| compound | space group | functional | remark | mixing enthalpy with respect to Pmmn K<sub>3</sub>AuGe<sub>4</sub> and Pmmn K<sub>3</sub>AuSi<sub>4</sub> [meV/atom] |
|---|---|---|---|---|
| K<sub>3</sub>AuSi<sub>3</sub>Ge | Pmn2<sub>1</sub> | WC | doubtful: it includes the strain energy of another functional's geometry | 4.032 |